Relaxed structures from a DFT study of interstitial C in InAl3As4 (P-43m)

They can include metastable forms and reference structures, such as a clean host or a free molecule. Learned potentials proposed many of the starting structures, and made any amorphous part.

A periodic cell (Al18As24CIn6, charge +2), relaxed in r2SCAN:
49
Lattice="-5.7807 -5.7807 5.7807 -5.7807 5.7807 5.7807 -5.7807 0 -11.5614" pbc="T T T"
As -7.33 -1.483 -10.001
As -10.122 -1.591 -7.218
As -7.583 1.359 -7.11
In -5.667 0.064 -5.856
Al -8.506 -2.807 -5.83
Al -8.846 2.924 -5.695
In -11.623 -5.629 -5.612
As -7.139 -1.477 -4.328
As -10.125 1.459 -4.203
As -9.845 -4.147 -4.123
Al -8.494 0.06 -3.011
Al -12.462 -2.889 -2.877
C -10.558 -2.902 -2.882
Al -2.886 -0.014 -2.88
Al -11.596 2.905 -2.873
As -9.791 -1.66 -1.663
As -10.023 4.284 -1.565
As -4.26 -1.525 -1.523
As -13.055 1.46 -1.515
As -7.252 1.519 -1.52
In -11.506 -0.148 -0.158
In -5.761 -0.012 -0.021
Al -8.661 2.888 -0.028
Al -8.475 -2.988 0.054
As -13.048 -1.544 1.425
As -10.047 1.43 1.388
As -10.006 -4.251 1.487
As -7.268 -1.465 1.516
As -4.346 1.528 1.547
As -7.308 4.274 1.5
Al -11.555 -2.893 2.839
Al -11.476 2.85 2.832
Al -5.853 -2.898 2.923
Al -3.056 -0.077 2.9
Al -8.678 0.017 2.871
Al -5.847 2.925 2.948
Al -14.259 -0.065 2.953
As -10.105 -1.487 4.2
As -7.342 -4.262 4.317
As -12.94 1.482 4.268
As -7.311 1.491 4.306
As -4.387 4.367 4.382
Al -8.83 -2.907 5.721
In -11.514 -0.049 5.823
In -5.802 -0.021 5.802
Al -8.674 2.902 5.792
As -7.606 -1.346 7.171
As -10.127 1.578 7.291
Al -8.843 0.096 8.727

A periodic cell (Al18As24CIn6, charge +4), relaxed in r2SCAN with forces of up to 0.13 eV/Å left:
49
Lattice="-5.7807 -5.7807 5.7807 -5.7807 5.7807 5.7807 -5.7807 0 -11.5614" pbc="T T T"
As -7.287 -1.48 -10.001
As -7.393 1.466 -7.265
Al -8.666 -2.893 -5.954
In -5.622 0.163 -5.95
Al -8.724 2.888 -5.788
As -10.092 1.524 -4.313
As -4.303 1.466 -4.183
As -9.857 -4.094 -4.074
As -7.479 -1.712 -4.071
Al -11.759 -2.898 -2.898
C -8.673 -2.899 -2.888
Al -8.673 0.179 -2.888
Al -11.556 2.883 -2.93
Al -5.792 2.883 -2.855
Al -2.873 -0.005 -2.842
As -7.491 -4.093 -1.701
As -9.871 -1.712 -1.707
As -13.048 1.471 -1.6
As -15.809 -1.48 -1.523
As -4.221 -1.498 -1.466
As -7.253 1.527 -1.465
As -10.078 4.176 -1.47
In -5.775 -0.026 0.004
Al -8.619 2.888 0.013
Al -8.683 -2.892 0.177
In -11.717 0.164 0.155
As -13.043 -1.598 1.466
As -7.264 -1.49 1.54
As -9.955 1.467 1.486
As -4.305 1.519 1.493
As -7.312 4.304 1.52
Al -5.785 -2.879 2.89
Al -14.452 -0.182 2.89
Al -8.61 0.004 2.921
Al -2.957 0.006 2.858
Al -11.373 2.882 2.896
Al -5.783 2.889 2.891
As -10.056 -1.486 4.221
As -4.297 -1.496 4.236
As -7.304 -4.21 4.277
As -7.262 1.516 4.287
In -5.959 5.639 5.614
Al -8.725 -2.885 5.786
In -5.784 -0.026 5.769
Al -8.619 2.897 5.777
In -11.382 -0.136 5.941
As -7.343 -1.492 7.241
As -10.041 1.576 7.287
Al -8.693 -0.004 8.62

A periodic cell (Al18As24CIn6), relaxed in r2SCAN with forces of up to 0.18 eV/Å left:
49
Lattice="-5.7807 -5.7807 5.7807 -5.7807 5.7807 5.7807 -5.7807 0 -11.5614" pbc="T T T"
As -7.218 -1.408 -10.096
As -7.212 1.551 -7.415
In -5.851 0.048 -5.786
Al -8.653 2.845 -5.84
Al -9.004 -2.764 -5.732
In -11.409 -5.446 -5.582
C -10.297 -3.749 -4.521
As -7.382 -1.457 -4.307
As -10.082 1.511 -4.299
Al -11.459 -2.89 -3.173
Al -5.852 -2.861 -2.94
Al -8.706 0.024 -2.871
Al -2.839 -0.03 -2.855
Al -5.666 2.726 -2.861
Al -11.664 2.832 -2.916
As -7.402 -4.278 -1.577
As -10.14 -1.499 -1.561
As -4.313 -1.487 -1.521
As -7.297 1.496 -1.465
As -13.241 1.584 -1.478
As -15.853 -1.392 -1.389
As -10.226 4.036 -1.306
Al -8.771 -2.862 -0.036
In -11.687 0.025 -0.046
In -5.773 0.018 0.038
Al -8.691 2.78 0.121
As -9.981 -4.368 1.488
As -12.886 -1.782 1.472
As -7.346 -1.5 1.459
As -10.14 1.433 1.549
As -4.274 1.561 1.526
As -7.274 4.259 1.517
As -14.465 1.135 1.832
Al -5.844 -2.854 2.851
Al -8.701 -0.015 2.897
Al -2.871 0.034 2.853
Al -5.752 2.951 2.956
Al -14.302 -0.749 3.173
As -4.362 -1.397 4.165
As -7.331 1.553 4.242
As -7.274 -4.248 4.304
As -10.066 -1.527 4.267
In -5.843 0.049 5.742
Al -8.678 -2.854 5.789
In -11.567 -0.021 5.76
Al -8.664 2.963 5.76
As -10.09 1.56 7.248
As -7.331 -1.439 7.268
Al -8.724 0.031 8.67

A periodic cell (Al18As24CIn6, charge -2), relaxed in r2SCAN with forces of up to 0.17 eV/Å left:
49
Lattice="-5.7807 -5.7807 5.7807 -5.7807 5.7807 5.7807 -5.7807 0 -11.5614" pbc="T T T"
Al -8.646 0.113 -8.641
As -7.339 1.687 -7.212
Al -8.727 -2.816 -5.824
In -5.843 0.036 -5.842
In -11.556 0.089 -5.776
Al -8.64 3.281 -5.716
As -10.159 -4.123 -4.307
As -7.342 -1.447 -4.289
As -10.037 1.636 -4.339
As -7.48 3.466 -3.374
Al -5.796 -2.871 -2.969
Al -2.815 -0.038 -2.96
Al -11.603 -2.787 -2.861
Al -8.701 0.095 -2.879
Al -11.59 2.952 -2.936
Al -5.438 2.677 -2.727
As -7.336 -4.295 -1.679
As -4.256 -1.503 -1.581
As -13.133 1.61 -1.584
As -10.087 4.39 -1.625
As -10.144 -1.41 -1.443
As -7.196 1.362 -1.386
Al -8.716 2.888 -0.168
Al -8.678 -2.897 -0.112
In -11.904 -0.051 0.064
In -5.722 -0.125 0.079
C -13.671 -0.93 0.95
As -9.936 -4.372 1.416
As -10.145 1.487 1.385
As -7.301 4.227 1.388
As -7.323 -1.561 1.499
As -1.536 -1.428 1.473
As -4.248 1.524 1.469
Al -14.428 -0.016 2.51
Al -8.69 0.05 2.805
Al -5.795 2.916 2.797
Al -5.787 -2.879 2.875
As -7.287 -4.271 4.25
As -4.305 -1.422 4.225
As -7.287 1.536 4.204
As -9.912 -1.466 4.314
In -11.626 -0.009 5.64
Al -8.669 2.93 5.725
In -5.762 -5.738 5.754
Al -8.592 -2.853 5.801
As -10.123 1.551 7.176
As -7.294 -1.408 7.295
Al -8.745 0.096 8.613
As -10.135 -1.442 9.93

A periodic cell (Al18As24CIn6, charge +1, atomic moments summing to 0.5 μB), relaxed in r2SCAN with forces of up to 0.17 eV/Å left:
49
Lattice="-5.7807 -5.7807 5.7807 -5.7807 5.7807 5.7807 -5.7807 0 -11.5614" pbc="T T T"
As -7.328 -1.477 -10.001
As -7.58 1.365 -7.144
In -5.68 0.063 -5.866
Al -8.538 -2.843 -5.813
In -11.587 -0.03 -5.741
Al -8.831 2.914 -5.712
In -11.597 -5.614 -5.587
As -7.155 -1.463 -4.344
As -10.116 1.476 -4.214
As -9.802 -4.16 -4.139
Al -8.523 0.056 -2.986
Al -12.394 -2.889 -2.883
C -10.51 -2.892 -2.88
Al -2.894 -0.018 -2.879
Al -11.594 2.898 -2.873
As -9.747 -1.631 -1.648
As -10.017 4.275 -1.56
As -4.275 -1.533 -1.526
As -13.05 1.462 -1.518
As -7.245 1.533 -1.527
In -11.488 -0.159 -0.175
Al -8.509 -2.955 0.038
In -5.782 -0.016 -0.024
Al -8.663 2.886 -0.025
As -13.035 -1.553 1.417
As -10.056 1.433 1.395
As -10.001 -4.26 1.482
As -7.272 -1.472 1.531
As -4.359 1.519 1.542
As -7.305 4.275 1.503
Al -11.547 -2.895 2.83
Al -11.513 2.85 2.827
Al -5.862 -2.892 2.939
Al -14.292 -0.064 2.915
Al -3.064 -0.077 2.903
Al -8.682 0.02 2.876
Al -5.845 2.927 2.953
As -10.099 -1.492 4.207
As -7.346 -4.273 4.328
As -4.344 -1.588 4.343
As -12.958 1.47 4.272
As -7.312 1.494 4.312
As -4.387 4.374 4.385
Al -8.831 -2.908 5.729
In -11.517 -0.035 5.814
Al -8.68 2.905 5.799
As -7.609 -1.361 7.183
As -10.132 1.583 7.306
Al -8.835 0.095 8.727

A periodic cell (Al18As24CIn6, charge +3, atomic moments summing to 0.6 μB), relaxed in r2SCAN with forces of up to 0.12 eV/Å left:
49
Lattice="-5.7807 -5.7807 5.7807 -5.7807 5.7807 5.7807 -5.7807 0 -11.5614" pbc="T T T"
As -7.333 -1.48 -9.99
As -7.575 1.376 -7.126
Al -8.513 -2.783 -5.858
In -5.677 0.074 -5.855
Al -8.845 2.921 -5.703
In -11.642 -5.665 -5.648
As -7.153 -1.481 -4.329
As -10.129 1.468 -4.21
As -9.831 -4.147 -4.105
Al -8.497 0.073 -3.03
Al -12.434 -2.876 -2.89
C -10.511 -2.902 -2.878
Al -2.888 -0.023 -2.876
Al -11.592 2.906 -2.869
As -9.776 -1.673 -1.653
As -4.259 -1.53 -1.522
As -13.066 1.46 -1.524
As -7.254 1.518 -1.517
As -10.034 4.275 -1.544
In -11.515 -0.123 -0.135
In -5.76 -0.02 -0.031
Al -8.658 2.886 -0.022
Al -8.463 -3.009 0.091
As -13.046 -1.554 1.422
As -10.037 1.435 1.394
As -10.011 -4.26 1.5
As -7.263 -1.458 1.521
As -4.352 1.529 1.542
As -7.314 4.276 1.502
Al -11.553 -2.898 2.841
Al -11.475 2.852 2.822
Al -5.852 -2.894 2.928
Al -3.059 -0.07 2.899
Al -8.677 0.017 2.875
Al -5.851 2.925 2.944
Al -14.254 -0.113 2.976
As -10.11 -1.478 4.2
As -7.348 -4.253 4.316
As -4.349 -1.575 4.339
As -12.954 1.487 4.256
As -7.316 1.498 4.301
As -4.383 4.358 4.372
Al -8.838 -2.906 5.725
In -11.506 -0.059 5.844
In -5.81 -0.009 5.795
Al -8.669 2.9 5.792
As -7.601 -1.344 7.164
As -10.131 1.587 7.29
Al -8.848 0.08 8.72

A periodic cell (Al18As24CIn6, charge -1, atomic moments summing to 0.5 μB), relaxed in r2SCAN with forces of up to 0.26 eV/Å left:
49
Lattice="-5.7807 -5.7807 5.7807 -5.7807 5.7807 5.7807 -5.7807 0 -11.5614" pbc="T T T"
As -7.266 -1.435 -10.012
As -7.285 1.546 -7.315
In -11.551 -5.75 -5.776
Al -8.709 -2.842 -5.812
In -5.815 -0.006 -5.805
Al -8.644 2.932 -5.797
As -10.05 -4.245 -4.279
As -7.298 -1.515 -4.273
As -10.004 1.568 -4.247
Al -11.605 -2.835 -2.975
Al -5.777 -2.895 -2.862
Al -8.695 -0.026 -2.888
Al -2.915 -0.013 -2.883
Al -5.877 2.78 -2.88
Al -11.525 2.958 -2.881
As -13.083 1.582 -1.555
As -10.112 -1.52 -1.545
As -4.236 -1.535 -1.464
As -15.736 -1.384 -1.485
As -7.323 1.412 -1.454
As -10.015 4.275 -1.456
Al -8.743 -3.022 -0.132
In -11.633 0.019 -0.071
In -5.743 -0.006 0.114
Al -8.639 2.849 0.067
As -7.368 -1.702 1.328
As -10.096 -4.31 1.495
As -13.052 -1.518 1.498
As -10.137 1.466 1.478
As -4.263 1.613 1.579
As -7.269 4.232 1.608
Al -9.043 -0.416 2.668
Al -5.778 -2.874 2.831
Al -14.461 -0.029 2.857
Al -2.916 0.04 2.891
Al -5.82 2.939 3.223
As -7.118 0.739 3.253
As -7.271 -4.268 4.244
As -13.059 1.421 4.231
As -10.224 -1.674 4.338
As -4.351 -1.418 4.292
C -6.917 2.091 4.667
In -5.858 0.328 5.717
Al -8.386 2.874 5.678
Al -8.64 -2.899 5.784
In -11.579 -0.018 5.855
As -7.269 -1.376 7.173
As -9.977 1.567 7.19
Al -8.652 0.071 8.611

A periodic cell (Al18As24CIn6, charge -1, atomic moments summing to 0.5 μB), relaxed in r2SCAN with forces of up to 0.13 eV/Å left:
49
Lattice="-5.7807 -5.7807 5.7807 -5.7807 5.7807 5.7807 -5.7807 0 -11.5614" pbc="T T T"
As -7.294 -1.372 -9.96
As -7.318 1.512 -7.239
Al -8.66 -2.9 -5.792
In -11.556 -0.149 -5.755
In -5.796 -0.022 -5.797
Al -8.699 2.95 -5.813
As -10.057 -4.259 -4.28
As -7.299 -1.505 -4.286
As -10.12 1.535 -4.344
As -13.102 -1.576 -4.218
Al -11.594 -2.933 -2.869
Al -5.767 -2.877 -2.901
Al -8.732 0.01 -2.945
Al -2.911 0.027 -2.934
Al -5.856 2.822 -2.92
Al -11.567 2.949 -2.906
As -7.26 -4.294 -1.566
As -10.076 -1.517 -1.545
As -15.753 -1.357 -1.53
As -4.304 -1.439 -1.536
As -13.022 1.541 -1.52
As -7.357 1.473 -1.524
As -10.039 4.292 -1.526
Al -8.674 -2.939 -0.092
In -11.548 0.007 -0.023
In -5.811 0.02 0.005
Al -8.653 2.924 -0.009
As -7.282 -1.616 1.407
As -7.273 4.381 1.423
As -10.081 -4.264 1.45
As -13.073 -1.501 1.479
As -10.033 1.508 1.488
As -4.418 1.55 1.609
Al -8.755 -0.231 2.737
Al -5.794 -2.936 2.887
Al -14.443 0.007 2.854
Al -2.953 0.068 2.938
Al -5.854 3.11 3.001
As -10.147 -1.627 4.238
As -7.335 -4.27 4.296
As -4.264 -1.55 4.258
C -7.104 2.666 4.371
As -7.782 0.864 4.59
In -11.457 0.066 5.739
Al -8.482 3.101 5.673
In -5.789 -5.771 5.776
Al -8.753 -2.923 5.825
As -9.982 1.64 7.223
Al -8.632 0.103 8.606

A periodic cell (Al18As24CIn6, charge -2), relaxed in r2SCAN with forces of up to 0.21 eV/Å left:
49
Lattice="-5.7807 -5.7807 5.7807 -5.7807 5.7807 5.7807 -5.7807 0 -11.5614" pbc="T T T"
Al -8.477 -0.04 -8.62
As -9.965 -1.542 -7.327
As -7.135 1.483 -7.154
As -10.048 4.216 -7.206
Al -8.614 -2.878 -5.765
In -5.377 -0.09 -5.744
Al -8.602 2.877 -5.721
In -11.448 5.718 -5.57
As -7.165 -1.461 -4.349
As -10.012 1.361 -4.337
As -9.904 -4.254 -4.176
As -13.032 -1.531 -4.235
Al -11.808 2.534 -3.148
Al -8.584 -0.026 -2.888
Al -11.495 -2.916 -2.848
Al -2.78 0.05 -2.83
As -10.939 4.537 -2.453
As -4.295 -1.452 -1.574
As -7.19 -4.206 -1.47
As -10.004 -1.488 -1.466
As -13.122 1.357 -1.464
As -7.299 1.561 -1.462
C -9.482 4.657 -1.03
Al -8.7 3.174 -0.079
Al -8.587 -2.851 0.031
In -5.74 0.055 0.021
In -11.552 -0.045 0.086
As -10.005 1.58 1.437
As -7.209 -1.481 1.538
As -9.933 -4.178 1.613
As -13.095 -1.491 1.643
As -4.176 1.49 1.561
As -7.225 4.254 1.597
Al -8.666 0.023 2.849
Al -11.532 2.912 2.844
Al -11.533 -2.877 2.94
Al -5.722 -2.92 2.906
Al -5.73 2.847 2.94
Al -14.467 -0.113 3.255
As -10.02 -1.478 4.304
As -7.274 1.453 4.273
As -7.159 -4.293 4.378
In -5.744 -0.116 5.733
Al -8.782 2.842 5.653
Al -8.621 -2.893 5.796
In -11.572 -0.013 5.819
As -7.448 4.158 7.13
As -10.032 1.463 7.288
Al -8.707 -0.09 8.707

A periodic cell (Al18As24CIn6, charge -2), relaxed in r2SCAN with forces of up to 0.25 eV/Å left:
49
Lattice="-5.7807 -5.7807 5.7807 -5.7807 5.7807 5.7807 -5.7807 0 -11.5614" pbc="T T T"
As -7.302 1.507 -7.288
Al -8.651 -2.887 -5.816
In -5.798 -0.013 -5.799
Al -8.644 2.944 -5.792
In -11.551 5.764 -5.767
In -11.393 -0.06 -5.631
As -10.052 -4.243 -4.292
As -7.373 -1.433 -4.295
As -13.043 -1.551 -4.25
As -9.997 1.582 -4.207
Al -2.901 -0.017 -2.908
Al -5.839 2.841 -2.872
Al -11.624 2.933 -2.919
Al -11.54 -2.878 -2.836
Al -8.672 0.04 -2.837
As -7.211 -4.25 -1.649
As -4.349 -1.527 -1.602
As -13.094 1.48 -1.56
As -10.093 4.35 -1.609
As -10.071 -1.44 -1.435
As -7.384 1.546 -1.4
Al -8.637 -2.94 -0.07
In -5.783 -0.005 -0.032
In -11.439 0.276 0.092
Al -9.016 2.835 0.072
C -10.577 2.053 0.971
As -1.576 -1.517 1.442
As -7.366 4.259 1.424
As -10.066 -4.277 1.482
As -7.183 -1.672 1.454
As -12.98 -1.436 1.459
As -4.317 1.463 1.561
As -9.165 1.674 2.41
Al -11.487 2.827 2.529
Al -14.433 0.019 2.836
Al -5.728 -2.998 2.864
Al -2.904 -0.024 2.896
Al -5.912 2.833 2.88
Al -8.448 -0.389 3.112
As -4.314 4.254 4.24
As -7.281 -4.309 4.281
As -4.27 -1.552 4.259
As -10.083 -1.685 4.373
As -7.128 1.357 4.448
Al -8.707 2.828 5.648
In -11.601 -0.01 5.725
Al -8.67 -2.995 5.853
As -10.027 1.448 7.22
Al -8.68 -0.034 8.644

A periodic cell (Al18As24CIn6), relaxed in r2SCAN with forces of up to 0.17 eV/Å left:
49
Lattice="-5.7807 -5.7807 5.7807 -5.7807 5.7807 5.7807 -5.7807 0 -11.5614" pbc="T T T"
Al -8.668 0.029 -8.593
As -10.049 -1.476 -7.185
As -7.136 1.4 -7.199
As -10.06 4.158 -7.183
In -5.372 -0.192 -5.922
In -11.616 0.025 -5.723
Al -8.541 2.858 -5.708
Al -8.71 -2.88 -5.645
In -11.461 5.716 -5.608
As -7.17 -1.451 -4.37
As -13.048 -1.512 -4.186
As -10.016 1.548 -4.16
As -9.956 -4.327 -4.083
Al -12.252 2.577 -3.008
Al -8.551 0.008 -2.858
As -10.377 3.934 -2.877
Al -11.515 -2.914 -2.82
Al -2.781 0.049 -2.846
As -4.296 -1.424 -1.573
As -9.964 -1.504 -1.497
As -7.244 1.575 -1.475
As -7.108 -4.172 -1.447
As -13.265 1.303 -1.299
C -9.479 4.531 -1.276
Al -8.632 3.172 -0.119
Al -8.564 -2.856 0.032
In -5.749 0.047 0.025
In -11.438 -0.016 0.056
As -1.757 -1.501 1.397
As -9.963 1.636 1.41
As -9.933 -4.286 1.491
As -12.964 -1.482 1.587
As -7.225 -1.463 1.552
As -4.245 1.536 1.555
As -7.217 4.302 1.559
Al -11.504 2.946 2.821
Al -11.468 -2.926 2.883
Al -8.66 0.055 2.854
Al -5.785 2.869 2.938
Al -5.765 -2.873 2.968
Al -14.272 -0.047 3.213
As -9.988 -1.493 4.27
As -7.322 1.519 4.306
As -7.185 -4.295 4.391
Al -8.829 2.889 5.697
Al -8.618 -2.878 5.811
In -11.49 -0.005 5.821
As -10.038 1.505 7.361
Al -8.765 -0.108 8.747

A periodic cell (Al18As24CIn6, charge -1, atomic moments summing to 0.5 μB), relaxed in r2SCAN with forces of up to 0.19 eV/Å left:
49
Lattice="-5.7807 -5.7807 5.7807 -5.7807 5.7807 5.7807 -5.7807 0 -11.5614" pbc="T T T"
Al -8.579 -0.023 -8.644
As -9.989 -1.54 -7.3
As -7.158 1.444 -7.191
As -10.048 4.193 -7.209
In -5.408 -0.064 -5.769
Al -8.636 -2.875 -5.734
Al -8.606 2.858 -5.712
In -11.456 5.729 -5.612
As -7.17 -1.45 -4.341
As -10.049 1.409 -4.295
As -9.913 -4.28 -4.16
As -13.03 -1.535 -4.232
Al -11.913 2.508 -3.091
Al -11.502 -2.927 -2.852
Al -8.602 -0.004 -2.881
Al -2.768 0.039 -2.833
As -10.813 4.456 -2.456
As -4.281 -1.443 -1.57
As -7.142 -4.181 -1.453
As -10.004 -1.5 -1.476
As -7.296 1.566 -1.466
As -13.178 1.332 -1.416
C -9.447 4.635 -1.077
Al -8.671 3.16 -0.062
Al -8.574 -2.845 0.026
In -5.75 0.048 0.009
In -11.531 -0.042 0.078
As -9.997 1.589 1.43
As -7.213 -1.475 1.539
As -4.207 1.505 1.538
As -9.919 -4.208 1.581
As -13.07 -1.495 1.629
As -7.206 4.267 1.588
Al -11.51 2.929 2.839
Al -11.526 -2.898 2.923
Al -5.729 -2.913 2.907
Al -8.662 0.031 2.85
Al -5.746 2.843 2.941
Al -14.383 -0.046 3.256
As -10.01 -1.496 4.28
As -7.287 1.466 4.282
As -7.162 -4.289 4.369
In -5.76 -0.084 5.748
Al -8.778 2.857 5.673
Al -8.617 -2.89 5.792
In -11.531 -0.021 5.815
As -7.438 4.182 7.158
As -10.024 1.469 7.302
Al -8.72 -0.106 8.705

A periodic cell (Al18As24CIn6, charge -1, atomic moments summing to 0.5 μB), relaxed in r2SCAN with forces of up to 0.31 eV/Å left:
49
Lattice="-5.7807 -5.7807 5.7807 -5.7807 5.7807 5.7807 -5.7807 0 -11.5614" pbc="T T T"
As -7.303 -1.475 -10.021
Al -8.692 0.014 -8.62
As -10.066 -1.51 -7.265
As -7.282 1.52 -7.26
Al -8.645 -2.859 -5.781
In -11.559 0.008 -5.761
In -5.778 0.002 -5.754
Al -8.655 2.925 -5.759
As -10.058 -4.257 -4.341
As -13.073 -1.512 -4.264
As -10.021 1.5 -4.268
As -7.194 -1.58 -4.241
Al -11.555 -2.925 -2.924
Al -8.614 -0.029 -2.911
Al -11.545 2.911 -2.918
Al -2.948 0.008 -2.837
As -10.046 -1.563 -1.584
As -7.215 1.539 -1.605
As -13.112 1.551 -1.583
As -10.073 4.381 -1.598
As -15.836 -1.496 -1.5
As -7.382 -4.24 -1.399
As -4.331 -1.409 -1.372
In -11.627 -0.031 -0.195
Al -8.616 3.011 -0.213
Al -8.692 -2.809 0.086
In -5.904 0.052 0.113
As -9.588 1.118 0.827
As -10.052 -4.26 1.508
As -13.034 -1.431 1.497
As -7.368 4.261 1.548
As -4.304 1.514 1.579
As -7.383 -1.429 1.677
C -10.23 1.49 2.623
Al -11.513 -2.857 2.858
Al -5.82 -2.887 2.901
Al -14.444 0.097 2.86
Al -5.819 2.9 2.926
Al -8.896 0.16 3.118
Al -11.509 2.819 3.096
As -7.305 -4.287 4.305
As -10.103 -1.562 4.39
As -7.28 1.553 4.365
Al -8.696 -2.931 5.836
In -11.644 -0.013 5.813
Al -8.706 2.934 5.821
In -5.794 5.764 5.779
As -10.109 1.51 7.287
Al -8.707 0.012 8.641

A periodic cell (Al18As24CIn6, charge -1, atomic moments summing to 0.5 μB), relaxed in r2SCAN with forces of up to 0.20 eV/Å left:
49
Lattice="-5.7807 -5.7807 5.7807 -5.7807 5.7807 5.7807 -5.7807 0 -11.5614" pbc="T T T"
As -7.394 1.49 -7.259
As -10.048 -1.629 -7.215
As -10.086 4.308 -7.248
In -5.691 -0.014 -5.951
Al -8.442 -2.987 -5.779
Al -8.71 2.867 -5.767
C -8.9 -4.375 -4.56
As -7.167 -1.448 -4.343
As -10.055 1.464 -4.298
As -10.676 -4.619 -3.838
Al -8.631 -0.035 -2.956
Al -2.886 -0.039 -2.953
Al -5.74 2.795 -2.945
Al -11.48 2.9 -2.932
Al -11.779 -2.784 -2.84
As -10.035 -1.536 -1.58
As -12.958 1.49 -1.632
As -9.9 4.273 -1.617
As -7.249 -4.278 -1.534
As -4.246 -1.532 -1.532
As -7.265 1.452 -1.535
Al -8.657 -2.919 -0.059
In -11.551 -0.041 -0.062
In -0.199 -0.076 -0.022
In -5.765 -0.039 -0.023
Al -8.684 2.836 -0.05
As -10.017 -4.328 1.424
As -12.977 -1.623 1.446
As -7.29 -1.525 1.479
As -10.058 1.463 1.477
As -4.286 1.46 1.518
As -7.285 4.21 1.475
Al -14.267 0.102 2.63
Al -5.802 -2.905 2.892
Al -2.943 -0.075 2.931
Al -8.674 -0.027 2.867
Al -11.544 2.887 2.853
Al -5.775 2.879 2.904
As -7.351 -4.28 4.228
As -10.067 -1.55 4.237
As -7.285 1.466 4.27
In -11.588 -0.055 5.738
Al -8.712 -2.914 5.775
In -5.777 -0.053 5.774
Al -8.714 2.821 5.772
As -7.412 -1.437 7.264
As -10.137 1.475 7.262
As -7.383 4.168 7.303
Al -8.731 0.055 8.676

A periodic cell (Al18As24CIn6, charge -1, atomic moments summing to 0.5 μB), relaxed in r2SCAN with forces of up to 0.24 eV/Å left:
49
Lattice="-5.7807 -5.7807 5.7807 -5.7807 5.7807 5.7807 -5.7807 0 -11.5614" pbc="T T T"
As -7.203 -1.397 -10.112
As -7.198 1.556 -7.418
Al -9.034 -2.794 -5.81
In -5.863 0.02 -5.78
Al -8.63 2.86 -5.822
In -11.437 -5.45 -5.666
C -10.424 -3.721 -4.705
As -7.417 -1.486 -4.325
As -10.07 1.513 -4.294
As -8.785 -4.503 -3.965
Al -11.458 -2.906 -3.238
Al -5.954 -2.961 -2.931
Al -2.893 -0.057 -2.873
Al -14.46 0.031 -2.857
Al -8.708 0.004 -2.871
Al -5.702 2.76 -2.859
Al -11.634 2.855 -2.914
As -10.118 -1.56 -1.576
As -4.354 -1.542 -1.541
As -7.305 1.487 -1.466
As -13.182 1.575 -1.47
As -15.845 -1.413 -1.403
As -10.174 4.082 -1.338
Al -8.727 -2.922 -0.035
In -11.663 -0.025 -0.03
In -5.776 -0.004 0.021
Al -8.692 2.79 0.111
As -10.023 -4.36 1.494
As -12.952 -1.712 1.531
As -7.355 -1.498 1.464
As -10.139 1.432 1.545
As -4.28 1.562 1.498
As -7.269 4.244 1.538
Al -5.847 -2.851 2.85
Al -2.858 0.06 2.826
Al -8.709 -0.013 2.907
Al -5.758 2.93 2.959
Al -14.265 -0.506 3.251
As -4.358 -1.363 4.126
As -7.316 -4.268 4.245
As -10.073 -1.519 4.286
As -7.325 1.538 4.264
As -13.034 1.385 4.42
Al -8.675 -2.865 5.756
In -5.824 0.037 5.758
Al -8.66 2.968 5.765
In -11.458 -0.009 5.908
As -7.349 -1.44 7.254
As -10.006 1.584 7.336

A periodic cell (Al36As48CIn12, charge +2), relaxed in r2SCAN:
97
Lattice="5.7807 11.5614 5.7807 5.7807 5.7807 -11.5614 -5.7807 11.5614 -5.7807" pbc="T T T"
As 1.758 21.476 -13.21
As 1.509 15.854 -13.08
As 4.246 13.064 -13.04
In 0.031 17.365 -11.569
Al 2.889 14.471 -11.547
Al 3.075 20.131 -11.508
In 5.773 5.934 -11.407
As 4.015 10.225 -10.217
As 1.433 13.137 -10.073
As 4.311 15.835 -10.068
As -1.522 15.87 -10.088
As 1.539 18.857 -10.073
As 4.308 21.645 -10.06
As 7.294 24.653 -10.036
Al 4.908 8.678 -8.678
C 6.809 8.667 -8.663
Al 2.759 11.654 -8.659
Al 5.808 14.45 -8.675
Al -0.028 14.516 -8.678
Al 2.921 17.33 -8.684
Al 0.033 20.24 -8.682
Al 5.774 20.217 -8.686
Al 2.873 23.119 -8.694
Al 8.665 23.122 -8.67
Al 5.769 26.023 -8.672
Al -2.907 11.575 -8.648
As 1.47 10.071 -7.279
As -1.485 13.076 -7.296
As 4.285 13.051 -7.33
As 1.533 15.833 -7.301
As 7.296 15.837 -7.287
As 4.265 18.855 -7.3
As 10.052 18.88 -7.254
As 1.514 21.625 -7.284
As 7.211 21.657 -7.327
As 4.239 24.65 -7.312
As 3.99 7.13 -7.151
In 5.795 11.434 -5.939
Al 8.533 20.224 -5.862
Al -2.899 8.691 -5.763
In 0.009 11.591 -5.765
Al 2.923 14.443 -5.794
Al 8.67 14.45 -5.787
Al -2.723 14.571 -5.832
In 5.762 17.334 -5.81
In 0.116 17.421 -5.812
Al 2.907 20.251 -5.779
In 5.732 23.156 -5.785
Al 2.762 8.685 -5.698
As 7.263 12.986 -4.373
As -1.461 10.041 -4.284
As 4.304 10.02 -4.321
As 1.56 13.052 -4.287
As 4.282 15.829 -4.291
As -1.344 15.861 -4.297
As 10.04 15.856 -4.261
As 7.239 18.847 -4.283
As 4.261 21.644 -4.262
As 1.446 7.258 -4.223
As 1.545 18.903 -4.227
As -4.021 13.203 -4.112
Al -2.692 17.412 -2.995
Al 0.002 2.893 -2.878
Al 2.901 5.79 -2.885
Al 2.927 11.527 -2.912
Al 0.115 14.449 -2.883
Al 5.747 14.369 -2.947
Al 8.517 17.241 -2.913
Al 2.922 17.345 -2.89
Al 5.753 20.246 -2.887
Al -0.015 8.65 -2.842
Al -2.708 11.488 -2.78
Al 0.04 20.302 -2.844
As 1.518 4.27 -1.486
As 4.309 7.289 -1.52
As 1.555 10.017 -1.52
As -1.355 13.038 -1.483
As 4.263 13.037 -1.516
As 1.561 15.849 -1.485
As 7.189 15.755 -1.511
As -1.458 18.878 -1.487
As 4.261 18.873 -1.496
As 1.485 21.726 -1.392
In 0.039 5.81 -0.003
Al 2.945 8.667 0.002
In 0.124 11.514 0.042
In 5.796 11.574 -0.001
Al 2.921 14.437 0.013
Al 8.648 14.452 -0.005
In 5.75 17.336 -0.007
In 0.049 17.355 0.001
As 1.55 7.278 1.518
As 4.309 10.061 1.512
As 1.556 13.07 1.544
As 7.286 13.077 1.525
As 4.277 15.836 1.523
Al 2.929 11.546 2.915
